DFT results

When interstitial silicon in quartz (SiO2) (P3_221) (charge +3, spin 1/2, about C1 symmetry, nucleus: Si with 4 O at 1.58 to 1.79 Å, part of the defect, 3.64 Å from the atom with the most spin) is calculated with PBEsol on HSE06 geometries (remark: this charge is never the stable one), the local spin population from Voronoi analysis is 0.007 electrons. When Be/Hf co-substituted wurtzite AlN with cation-site fractions of 8.33% Be and 8.33% Hf (σ = 0, single SQS configuration, Al40Be4Hf4N48) is calculated with r2SCAN (remark: not checked against measurements), the lattice parameter a is 3.136 angstrom and the unit-cell dimension along the c axis is 4.955 angstrom. When an unsupported (100) nanosheet comprising 6 cationic layers of orthorhombic Pca21-HfO2 (polar c axis, coverage of 3 H2O per 25 Å² on each face) is calculated with r²SCAN+rVV10 (remark: not checked against measurements), the excess energy over the bulk monoclinic (P21/c) polymorph and free H2O molecules at 0 K is -105.1 meV per cation and the bulk energy of the parent phase with respect to monoclinic P21/c bulk is 44.8 meV per cation. We ran transition-state theory on r²SCAN+rVV10 on the reaction [C2H3O2]* + WF6 → F* + [C2H3O2]WF5 at a full inhibitor layer of acetic acid (bound by AcOH + NH2* → C2H3O2* + NH3; 4.3 per nm²), less one molecule per cell, on amorphous Si3N4 with 4.3×10¹⁴ cm⁻² NH2 and 4.3×10¹⁴ cm⁻² NH (1.16 nm² slab cell, gas phase at 10 Pa) (remark: not checked against measurements; a higher saddle may lie on the way; an unconfirmed saddle; its edge-sharing tetrahedra may be unusually reactive; one patch of a glass that a learned potential made; the by-product is still bonded; the slab has a lower form; with estimated vibrations) and found that its log10(r_net / s⁻¹) per site at 250 °C, competing reactions neglected is -8.6, its log10(r_net / s⁻¹) per site at 400 °C, competing reactions neglected is -6.7 and its log10(r_net / s⁻¹) per site at 550 °C, competing reactions neglected is -5.5. When an O atom (bonded to 2 Ga and 1 Zn at 1.87 to 1.96 Å) in amorphous InGaZnO4 (non-defective cell, melt-quench realization 8) is calculated with r2SCAN (remark: such values missed their lab check; a learned potential made the glass), the ¹⁷O quadrupolar coupling constant C_Q is 4.96 MHz and the ηQ is 0.51. When the homogeneous gas reaction in which NbI5 and Si2H6 swap ligands to yield NbHI4 and SiH3SiH2I is calculated with PBE0-D3(BJ)//ωB97X-D3(BJ) (remark: not checked against measurements), the ΔrH(298 K) is 2.3 kJ/mol. We ran r²SCAN+rVV10 on Sc,Nb-codoped polar orthorhombic HfO2 (Pca2₁) with 12.5% Sc and 12.5% Nb on the cation sites (σ = 0, single SQS configuration, Hf24Sc4Nb4O64) (remark: not checked against measurements) and found that its average high-frequency dielectric constant ε∞ is 4.97. When the reaction SiH3CH3(g) → SiH2CH3* + H* (dissociative adsorption) at the two atoms of one dimer (bare Ge and bare Ge) on clean Si0.75Ge0.25(001)-(2×1) surface, pseudomorphically strained to Si (−1.0% strain) (lateral cell area of 2.36 nm²) is calculated with HSE06-D3(BJ)//r²SCAN+rVV10 (remark: not checked against measurements; one random arrangement of the alloy), the E_ads of the unreacted molecule (negative = bound) is -0.67 eV and the E_rxn (product vs. separated reactants) is -1.77 eV. We ran r2SCAN on hexagonal wurtzite Al0.75Sc0.25N having Be on 6.25% of its cation sites and compensating vacancies on 2.08% of its N sites (fully relaxed, single Al33Sc12Be3N47 SQS, single domain) (remark: not checked against measurements) and found that its piezoelectric tensor component e33 is 2.02 C/m2, its piezoelectric tensor component e31 is -0.56 C/m2, its piezoelectric tensor component e15 is -0.22 C/m2 and its piezoelectric modulus e31,f of a laterally clamped film is -1.53 C/m2. When the gas-phase reaction Zr(NHiPr)(NMe2)3 → ZrH(NMe2)3 + HN=CMe2 is calculated with transition-state theory on PBE0-D3(BJ) (remark: not checked against measurements; the saddle lies below the separated products), the base-10 logarithm of the high-pressure limiting rate constant (in s⁻¹) at 200 °C is -3.8, the base-10 logarithm of the high-pressure limiting rate constant (in s⁻¹) at 300 °C is -0.9 and the base-10 logarithm of the high-pressure limiting rate constant (in s⁻¹) at 400 °C is 1.2. We ran r2SCAN on an O atom (bonded to 3 Ga at 1.82 to 1.89 Å) in amorphous ternary oxide containing indium and gallium in a mole ratio of 1 to 2 (non-defective cell, melt-quench realization 1) (remark: such values missed their lab check; a learned potential made the glass) and found that its ¹⁷O quadrupolar coupling constant C_Q is 4.96 MHz and its ηQ is 0.37. When Ta on W's site in WO3 (P21/c) is calculated with r2SCAN (remark: this charge state isn't settled), the shortest Ta–O separation, defect charge +2 is 1.84 angstrom, the off-center displacement of Ta (charge state +2) is 0.56 angstrom, the shortest Ta–O separation, defect charge -1 is 1.83 angstrom and the off-center displacement of Ta (charge state -1) is 0.03 angstrom.